With r2SCAN, we obtain for Se on C's site in 4H-SiC (P63mc) (on the 2b site with 4 Si neighbours at a mean 1.88 Å) (remark: this charge state isn't settled) a r_min(Se–Si), charge state q = +2 of 2.23 Å, a displacement of Se from the lattice site in charge state +2 of 0.01 Å, a r_min(Se–Si), charge state q = 0 of 2.24 Å and a displacement of Se from the lattice site in charge state 0 of 0.07 Å.